Q: What does DFT (r2SCAN) give for the (111) NbCuGa₂ surface (space group P4/mmm)?
A: The WF is 4.59 eV.

Task: estimate the DFT (r2SCAN) result for the (331) La₆In₂B surface (space group Fm3̄m).
Answer: WF 2.80 eV

Task: estimate the DFT (r2SCAN) result for the (103) Ba₃Au₄Al₄ surface (space group Immm).
Answer: WF 2.60 eV

Task: estimate the DFT (PBEsol) result for the (331) surface of GeAs (space group Fm-3m).
Answer: WF 4.73 eV

Task: estimate the DFT (r2SCAN) result for the (101̄0) PdCu₅Zn₆ surface (space group P3̄m1).
Answer: WF 4.48 eV

Task: estimate the DFT (r2SCAN) result for the (001) Pd₃Zn₄ surface (space group Immm).
Answer: WF 3.37 eV

Task: estimate the DFT (r2SCAN) result for the (110) surface of Hf2TiN3 (space group I4/mmm).
Answer: WF 2.22 eV

Q: What does DFT (r2SCAN) give for the (0001) MgZrIrGa surface (space group P3̄)?
A: The WF is 3.41 eV.

Task: estimate the DFT (r2SCAN) result for the (110) orthorhombic BaNi₂P₄ surface (spin polarisation off).
Answer: WF 2.84 eV

Task: estimate the DFT (r2SCAN) result for the (10-12) surface of YTc2 (space group P63/mmc).
Answer: WF 3.23 eV

Q: What does DFT (r2SCAN) give for the (311) surface of ErNbRu2 (space group Fm-3m)?
A: The WF is 3.34 eV.

Task: estimate the DFT (r2SCAN) result for the (100) NaCl-type InP surface.
Answer: WF 4.71 eV
In the lab, InP (F-43m) shows a work function of 4.65 eV ((100) face, cleaned and annealed surface, UV photoemission).